TM gives In$_3$Au$_2$Sb$_2$P$_3$ (space group Cm) (remark: doubtful: it includes the strain energy of another functional's geometry) an excess enthalpy over a mechanical mixture of C2/m In$_3$Au$_2$Sb$_5$ and C2/m In$_3$Au$_2$P$_5$ of 10.44 meV/atom.
PBEsol gives In3Au2SbP4 (space group Cm) (remark: doubtful: the cell and its end members may not have kept one structure) an excess enthalpy over a mechanical mixture of C2/m In$_3$Au$_2$Sb$_5$ and C2/m In$_3$Au$_2$P$_5$ of 9.529 meV/atom.